DFT results

formula & symmetry & system & method & remark & surface energy γ [J m⁻²] \\
\hline
Ba$_2$Zn$_2$SiSn & P$\bar{6}$m2 & (11$\bar{2}$0) slab, d$_{slab}$ = 6.7 Å & PBEsol & - & 0.82 \\
IrAsTe & Pca2$_1$ & (010) slab, d$_{slab}$ = 18.5 Å & HSE06 & - & 0.98 \\
AgW$_6$ & R$\bar{3}$ & (10$\bar{1}$0) slab, d$_{slab}$ = 6.9 Å & optB88-vdW & doubtful: it includes the strain energy of another functional's geometry & 2.68 \\
NaRbS & P4/nmm & (100) slab, d$_{slab}$ = 11.6 Å & SCAN & doubtful: it includes the strain energy of another functional's geometry & 0.43 \\
AlGa$_2$LaMg & I$\bar{4}$m2 & (100) slab, d$_{slab}$ = 10.8 Å & PBEsol & - & 1.17 \\
Rh$_2$Ta & Pnma & (001) slab, d$_{slab}$ = 8.2 Å & HSE06 & doubtful: it includes the strain energy of another functional's geometry & 2.46 \\
HfGe$_2$BiO$_8$ & I$\bar{4}$m2 & (100) slab, d$_{slab}$ = 10.2 Å & LDA & doubtful: it includes the strain energy of another functional's geometry & 0.91 \\
MoTi$_2$Ge$_6$ & C222 & (001) slab, d$_{slab}$ = 20.1 Å & HSE12 & doubtful: it includes the strain energy of another functional's geometry & 1.82 \\